DFT results

Within r2SCAN+rVV10, harmonic, Ta3Te4 [P63/m, No. 176] (element: Te) is found to have a r2SCAN+vdW rms vibrational amplitude of Te per Cartesian direction at 298 K of 0.080 Å.